{"compound": "Rb2MnCl6", "space_group": "Fm-3m", "method": "HSE06", "theoretical minimum direct energy gap [eV]": 2.06}
{"compound": "Cs2Sb2OF10", "space_group": "P2/c", "method": "HSE06", "theoretical minimum direct energy gap [eV]": 6.39, "theoretical band gap including spin-orbit coupling [eV]": 6.36, "theoretical direct band gap with SOC [eV]": 6.39}
{"compound": "K2S2O6 (potassium dithionate)", "space_group": "P321", "method": "r2SCAN", "theoretical minimum direct energy gap [eV]": 6.00}
{"compound": "Fr4USe5", "space_group": "I4", "method": "r2SCAN+rVV10", "theoretical minimum direct energy gap [eV]": 0.85, "theoretical band gap including spin-orbit coupling [eV]": 0.63, "theoretical direct band gap with SOC [eV]": 0.69}
{"compound": "Tl2AgScCl6", "space_group": "R-3", "method": "HSE06", "theoretical minimum direct energy gap [eV]": 4.63, "theoretical band gap including spin-orbit coupling [eV]": 4.43, "theoretical direct band gap with SOC [eV]": 4.48}
{"compound": "CaEu2B10O19", "space_group": "C2", "method": "HSE06", "theoretical minimum direct energy gap [eV]": 2.50}
{"compound": "CsSr2Cr2F11", "space_group": "I4/mmm", "method": "HSE06", "theoretical minimum direct energy gap [eV]": 5.98}
{"compound": "Rb3YNp2Se6", "space_group": "C2/m", "method": "HSE06", "theoretical minimum direct energy gap [eV]": 1.91}
{"compound": "KSrYCl6", "space_group": "P-31c", "method": "HSE06", "theoretical minimum direct energy gap [eV]": 6.73, "theoretical band gap including spin-orbit coupling [eV]": 6.66}
{"compound": "SnCl4·5H2O", "space_group": "C2/c", "method": "HSE06", "theoretical minimum direct energy gap [eV]": 4.91, "theoretical band gap including spin-orbit coupling [eV]": 4.90, "theoretical direct band gap with SOC [eV]": 4.90}
{"compound": "(Br5)(AsF6)", "space_group": "C2/c", "method": "r2SCAN+rVV10", "theoretical minimum direct energy gap [eV]": 1.78}
{"compound": "C10H10F2N6O6", "space_group": "P2_1/c", "method": "HSE06", "theoretical minimum direct energy gap [eV]": 4.33, "theoretical band gap including spin-orbit coupling [eV]": 4.32}
{"compound": "BaPd3O4", "space_group": "Pm-3n", "method": "HSE06", "theoretical minimum direct energy gap [eV]": 0.27, "theoretical band gap including spin-orbit coupling [eV]": 0.20, "theoretical direct band gap with SOC [eV]": 0.20}
{"compound": "KCe2Br7", "space_group": "Cmmm", "method": "HSE06", "theoretical minimum direct energy gap [eV]": 4.39}
{"compound": "LiAgBaF6", "space_group": "P312", "method": "HSE06", "theoretical minimum direct energy gap [eV]": 3.01}
{"compound": "Y3In2Ga3O12", "space_group": "Ia-3d", "method": "HSE06", "theoretical minimum direct energy gap [eV]": 4.56, "theoretical band gap including spin-orbit coupling [eV]": 4.56, "lab value": "Y3In2Ga3O12 (Ia-3d): band gap 4.96 eV (powder, Cr3+-doped phosphor host)"}